{"formula": "Si6H22N2O6P2", "sg": "P21/c", "xc": "r²SCAN+rVV10", "remark": "doubtful", "average electron effective mass [m₀]": 2.08}